crystal & case & functional & remark & result \\
\hline
isolated Na⁰–Sr⁰ atom pair & lowest electronic state found, head-on collision, by centre-of-mass energy & scalar-relativistic r2SCAN & not checked against measurements & minimum internuclear distance at a collision energy of 1000 eV 0.4773 Å; minimum internuclear distance at a collision energy of 3000 eV 0.3112 Å \\
pair of neutral P atoms in vacuum & lowest electronic state found, head-on collision, by centre-of-mass energy & scalar-relativistic MP2 & not checked against measurements & minimum internuclear distance at a collision energy of 1000 eV 0.4171 Å; minimum internuclear distance at a collision energy of 3000 eV 0.2512 Å \\
isolated Fe⁰–Sr⁰ atom pair & lowest electronic state found, head-on collision, by centre-of-mass energy & scalar-relativistic ωB97M-V & not checked against measurements & minimum internuclear distance at a collision energy of 1 eV 2.246 Å; minimum internuclear distance at a collision energy of 3 eV 1.856 Å; minimum internuclear distance at a collision energy of 10 eV 1.516 Å; minimum internuclear distance at a collision energy of 30 eV 1.267 Å; minimum internuclear distance at a collision energy of 100 eV 1.011 Å; minimum internuclear distance at a collision energy of 300 eV 0.801 Å \\
isolated Sc⁰–Ni⁰ atom pair & lowest electronic state found, head-on collision, by centre-of-mass energy & scalar-relativistic MP2 & not checked against measurements & minimum internuclear distance at a collision energy of 100 eV 0.898 Å; minimum internuclear distance at a collision energy of 300 eV 0.697 Å; minimum internuclear distance at a collision energy of 1000 eV 0.510 Å; minimum internuclear distance at a collision energy of 3000 eV 0.3444 Å \\
an isolated pair of neutral Li and Pd atoms & lowest electronic state found, head-on collision, by centre-of-mass energy & scalar-relativistic ωB97M-V & not checked against measurements & minimum internuclear distance at a collision energy of 1000 eV 0.3232 Å; minimum internuclear distance at a collision energy of 3000 eV 0.1904 Å \\
isolated Cl⁰–Ru⁰ atom pair & lowest electronic state found, head-on collision, by centre-of-mass energy & scalar-relativistic MP2 & not checked against measurements & minimum internuclear distance at a collision energy of 1000 eV 0.554 Å; minimum internuclear distance at a collision energy of 3000 eV 0.3792 Å \\
isolated Sc⁰–Tc⁰ atom pair & lowest electronic state found, head-on collision, by centre-of-mass energy & scalar-relativistic MP2 & not checked against measurements; far from CCSD(T), as second order isn't enough & minimum internuclear distance at a collision energy of 1 eV 1.511 Å; minimum internuclear distance at a collision energy of 3 eV 1.469 Å; minimum internuclear distance at a collision energy of 10 eV 1.371 Å; minimum internuclear distance at a collision energy of 30 eV 1.221 Å \\
pair of neutral Re atoms in vacuum & lowest electronic state found, head-on collision, by centre-of-mass energy & scalar-relativistic PBE0 & not checked against measurements; lacks spin-orbit coupling, which matters here & minimum internuclear distance at a collision energy of 1 eV 1.752 Å; minimum internuclear distance at a collision energy of 3 eV 1.692 Å; minimum internuclear distance at a collision energy of 10 eV 1.573 Å; minimum internuclear distance at a collision energy of 30 eV 1.413 Å; minimum internuclear distance at a collision energy of 100 eV 1.197 Å \\